## YIrAl (Pnma)
r²SCAN results
net spin moment: 0.00 μB per atom

## V(BF4)2 (C2/m)
derived from the RPA on the spins' coupling (on r2SCAN+U's orbitals) results
remark: too small to rank the orders
RPA energy of the ferromagnetic state relative to the most stable antiparallel order: 0.1 meV per magnetic atom